Computed values

Aurivillius-phase SrBi2Ta2O9 (Cmc21), Cu on Bi's site; r²SCAN with HSE06 band edges (remark: such peaks were too low in GaN; this method missed its lab check on levels); vertical emission energy for radiative electron capture by the 0 state: 1.20 eV
α-Ga2O3, Li substituting for Ga (LiGa); r²SCAN with HSE06 band edges + a polaron self-interaction correction (remark: such peaks were too low in GaN); vertical emission energy for radiative electron capture by the -1 state: 1.76 eV
ordered Sc0.125Al0.875N (No. 8), Pd substituting for Al (PdAl), an ordered alloy, on the 2a site with 4 N neighbours at a mean 1.91 Å; r²SCAN with HSE06 band edges (remark: such peaks were too low in GaN); vertical emission energy for radiative electron capture by the 0 state: 1.97 eV
ordered Mg0.5Zn0.5O (No. 26), N at an interstitial site (N(i)), an ordered alloy; r²SCAN with HSE06 band edges (remark: a lower state may be missing; such peaks were too low in GaN); emission peak energy for radiative hole capture in charge state 0: 1.40 eV
Si2CN4 (No. 41), Cd substituting for Si (CdSi); r²SCAN with HSE06 band edges + a polaron self-interaction correction (remark: such peaks were too low in GaN); vertical emission energy for radiative electron capture by the -1 state: 2.81 eV
inverse spinel Zn2SnO4 (No. 91), Re substituting for Zn (ReZn), on the 4a site with 6 O neighbours at a mean 2.13 Å; r²SCAN with HSE06 band edges (remark: an unsure finite-size correction; such peaks were too low in GaN); vertical emission energy for radiative electron capture by the +3 state: 1.27 eV